Calculated properties

compound	symmetry	case	theory	remark	result
NH<sub>2</sub>/H-terminated AlN(10-10) (one NH<sub>2</sub> per surface Al, one H per surface N)	-	reaction N-H* + Ti(OiPr)4 → N-Ti(OiPr)3* + iPrOH (first ligand exchange), 0.93 nm² surface cell	r²SCAN+rVV10	this method missed its lab check on barriers; crowded by its periodic images	activation energy E<sub>a</sub> measured from the adsorbed state 0.61 eV; transition-state energy relative to the separated reactants -0.58 eV; reverse barrier height measured from the adsorbed product state 0.08 eV
Mg+W co-substituted rocksalt GaN (cation-site fractions: 25% Mg, 8.33% W)	-	cell and ions relaxed to zero stress, single Ga<sub>32</sub>Mg<sub>12</sub>W<sub>4</sub>N<sub>48</sub> SQS cell	HSE06 on r²SCAN+rVV10 geometries	the same calculation in r2SCAN+rVV10 missed its lab check	relative energy (wurtzite phase = 0) 448.8 meV per formula unit
Nb(CH<sub>3</sub>)<sub>3</sub>Cl<sub>2</sub>/Si-terminated NbSi<sub>2</sub>(10-12) with an Cl precoverage of 7.8 nm⁻²	-	1.53 nm² surface supercell	optB88-vdW//rev-vdW-DF2	the same calculation in rev-vdW-DF2 missed its lab check on clean surfaces; the surface itself rearranges; an adsorbed state may be short-lived; the layer has a lower arrangement that the search missed; it binds differently on the clean surface	change in adsorption energy relative to the clean surface (positive = weaker binding) 0.91 eV
(101)-oriented α-cristobalite SiO<sub>2</sub> with surface concentrations of 2.4 × 10¹⁴ OSi(CH3)3/cm² and 2.4 × 10¹⁴ OH/cm²	-	C atom (in a molecule with no bond to the surface; bonded to N and 2 C; C-N 1.35 Å, C-C 1.40 to 1.41 Å) of intact adsorbed benzotriazole, at a coverage of 0.61/nm²	r²SCAN ΔSCF on r²SCAN+rVV10 geometries	not checked against measurements; one of several forms of this termination	core-level C 1s binding-energy shift (relative to C bonded to N and 2 C in gaseous benzotriazole, 1.36, 1.39 and 1.41 Å from its heavy neighbours) -0.80 eV; initial-state part of the C 1s shift (relative to C bonded to N and 2 C in gaseous benzotriazole, 1.36, 1.39 and 1.41 Å from its heavy neighbours) 0.03 eV; final-state (screening) part of the C 1s shift (relative to C bonded to N and 2 C in gaseous benzotriazole, 1.36, 1.39 and 1.41 Å from its heavy neighbours) -0.83 eV
cubic BAs	F-43m	Ni on B's site, charge +1, no free-carrier scattering, 1e20 defects/cm³	r²SCAN + T-matrix and Boltzmann transport	this method missed its lab check on dopants that give free carriers; rough, as its electronic state depends on the k-points	lattice thermal conductivity κ<sub>L</sub> at room temperature in the mass-only approximation for defect scattering 304 W/m-K; lattice thermal conductivity κ<sub>L</sub> at room temperature including only the force-constant perturbation of the defect 93.9 W/m-K
amorphous In-Ga-O with In:Ga = 1:1	-	hydroxyl's O at interstitial H (charge +1)	LAK ΔSCF on r²SCAN geometries	a learned potential made the glass; without the cell's charged background, about 0.2 eV higher per unit of positive charge; some sites include a lasting rearrangement of the glass	O 1s core-level shift (CLS) from the mean O 1s binding energy of the defect-free film, averaged over the 9 sites with 1 In and 1 Ga nearest neighbours 1.37 eV
clean (110) surface of molybdenum	-	W atom (in Cl2W; bonded to 2 Cl, and to 4 Mo of the surface) of reacted WCl6 (split into Cl2W (on Mo) and 4 × Cl (on Mo)), at a coverage of 0.89/nm²	RPBE ΔSCF on r²SCAN+rVV10 geometries	its lab check passed, but had no case like this; its calibration, in a metal, may not carry over; other products may be lower; less sure for a transition metal in a compound	W 4f7/2 core-level binding energy (CLBE, Fermi-level reference, aligned to one measured peak) 31.16 eV
Zn(C<sub>2</sub>H<sub>5</sub>)<sub>2</sub> adsorbed at Rh(111) with 2.5 nm⁻² of pre-adsorbed Me-amd	-	1.57 nm² cell, Me-amd: N,N'-dimethylacetamidinate	rev-vdW-DF2	it may split as it lands	net adsorbate charge (Bader partitioning of the electron density) -0.09 e; work function shift upon adsorption 0.21 eV; wavenumber of the stiffest harmonic adsorbate mode 3007 cm^-1
α-Al<sub>2</sub>O<sub>3</sub>	-	copper at an interstitial site complexed with nitrogen on the oxygen site, charge +3, spin 3/2, about C1 symmetry, nucleus: N with 1 Cu at 1.93 Å and 4 Al at 1.96 to 2.27 Å, part of the defect and with the most spin	PBEsol on HSE06 geometries	the sign means little, as η is near 1	¹⁴N NQCC -3.80 MHz
H-terminated Si(110) (initially one H per surface Si) with 0.8 H atoms per nm² replaced by F	-	recoil ejection of F from the surface, outermost F atom with 1 F-Si bond to the surface, recoil along the outward surface normal, 1.25 nm² cell, 0 K	RPBE on r²SCAN geometries	the same calculation in r2SCAN missed its lab check on differences between elements' cohesive energies	neutral F removal energy at frozen geometry 5.57 eV
MoCl5 adsorbed on a free monolayer of WSe2	-	coverage 0.66 per nm², intact	r²SCAN+rVV10	the gap nearly closes, so it's sensitive to the cell and method	Bader net charge on the adsorbed molecule or its fragments -0.25 e; vacuum level shift ΔE<sub>vac</sub> due to adsorption 0.49 eV; modulus of the adsorbate's Hirshfeld-projected spin magnetic moment 1.22 μB
the gas-phase protolysis SiFI3 + HI → SiI4 + HF	-	-	PBE0-D3(BJ)//ωB97X-D3(BJ)	the same calculation in ωB97M-V missed its lab check on activation energies	enthalpy of the singlet transition state relative to the separated reactants at 298 K 167.1 kJ mol⁻¹